Computed values

4H-SiC (space group P63mc), (10-10) surface, 10.7 Å film, hydrogen-capped; HSE06@PBE; calculated Eg 3.57 eV; vs expt.: bulk SiC (4H, P63mc): band gap = 3.26 eV (below 5 K)